Calculated properties

low-density amorphous InGaZnO4 (5.53 g/cm³), O atom (bonded to 1 Ga and 2 Zn; 3.39 Å from the defect) at an O vacancy (charge 0; the missing O was bonded to 2 In and 1 Ga; nearest metals Ga at 1.8 Å, In at 1.8 Å, In at 2.7 Å, Ga at 2.9 Å and Zn at 3.3 Å) by r²SCAN (remark: such values missed their lab check; a learned potential made the glass) -> ¹⁷O NMR quadrupolar coupling parameter C_Q 4.66 MHz, EFG asymmetry parameter η 0.38